At the rigid-ion Morse (force field) level, SnTiBa2O6 in Pmm2, orthorhombic (biaxially strained by +0.75% in the (001) plane) (remark: doubtful) shows an energy relative to the unstrained structure of 1.202 meV/atom and an average in-plane stress (tensile positive) of 1.888 GPa.

According to Stillinger-Weber (force field), Cd4SSe3 in Cm, monoclinic (under uniaxial strain of +3% in the [010] direction) has an energy relative to the unstrained structure of 6.252 meV/atom and an applied uniaxial stress (σ > 0 for tension) of 2.452 GPa.

At the MACE-MPA-0+D3(BJ) (machine-learned potential) level, Al2SiO5 in Pnnm, orthorhombic (under uniaxial strain of +1.5% in the [001] direction) shows an energy relative to the unstrained structure of 2.002 meV/atom and an applied uniaxial stress (σ > 0 for tension) of 3.928 GPa.

According to PET-MAD-S 1.6 (machine-learned potential), Co3Ru3WTa in P4mm, tetragonal (biaxially strained by +1.5% in the (001) plane) has an energy relative to the unstrained structure of 6.415 meV/atom and an average in-plane stress (tensile positive) of 5.023 GPa.

According to PET-MAD-S 1.6+D3(BJ) (machine-learned potential), Au3KS2 in C2/m, monoclinic (biaxially strained by -2.25% in the (001) plane) (remark: doubtful: it relaxed to a cell whose proportions differ from the given one's by over 8%) has an energy relative to the unstrained structure of 2.106 meV/atom and an average in-plane stress (tensile positive) of -0.529 GPa.

At the GFN1-xTB (tight binding) level, Ga3AlP4 in Pmm2 (+2.25% shear strain between [100] and [010]) shows an energy relative to the unstrained structure of 0.911 meV/atom and a shearing stress (τ) of 0.592 GPa.

At the DFT (PBEsol) level, AlInCu2O4 in R-3m, rhombohedral (under uniaxial strain of +3% in the [0001] direction) shows an energy relative to the unstrained structure of 11.53 meV/atom.

At the SevenNet-0+D3(BJ) (machine-learned potential) level, PtHfSe4 in P2/m, monoclinic (biaxially strained by -2.4% in the (100) plane) shows an energy relative to the unstrained structure of 6.174 meV/atom and an average in-plane stress (tensile positive) of -1.821 GPa.

At the LDA (VWN) level, PtHfS4 in P2/m, monoclinic (biaxially strained by +1.6% in the (001) plane) (remark: doubtful: it includes the strain energy of another functional's geometry) shows an energy relative to the unstrained structure of 7.986 meV/atom.

At the MEAM (force field) level, Ni2FeMn in Pmm2, orthorhombic (uniaxially strained by -3.6% along [100], zero transverse strain) shows an energy relative to the unstrained structure of 14.99 meV/atom and an applied uniaxial stress (σ > 0 for tension) of -12.28 GPa.

At the DFT (PBEsol) level, HfY2GeO7 in Cm, monoclinic (under uniaxial strain of -0.8% in the [010] direction) shows an energy relative to the unstrained structure of 0.209 meV/atom and an applied uniaxial stress (σ > 0 for tension) of -0.429 GPa.

At the PBE+D3(BJ) level, CuPt-ordered GaInSb2 (biaxially strained by -2.4% in the (0001) plane, cell otherwise fixed) shows an energy relative to the unstrained structure of 13.24 meV/atom and an average in-plane stress (tensile positive) of -2.884 GPa.